## *MoO2Cl2 → *MoO2Cl + *Cl on Mo(321) predosed with hydrogen to 10.8 atoms nm⁻², 1.11 nm² cell
rev-vdW-DF2 results
remark: this method missed its lab check on clean surfaces' barriers; the layer rearranges into a higher form than its reference, and a lower one may exist
transition-state energy referenced to the vapour-phase reactant: -4.51 eV

## the reaction Ru(acac)2(CO)2* → Ru(acac)(CO)2* + acac* on Ru(0001) precovered with 1.9 acac per nm², 1.59 nm² cell, acac: acetylacetonate
optB88-vdW//rev-vdW-DF2 results
remark: the same calculation in rev-vdW-DF2 missed its lab check on clean surfaces' barriers; a lower path may have been missed; any barrier to entering the layer is left out; DFT didn't follow the whole path
transition-state energy referenced to the vapour-phase reactant: -1.46 eV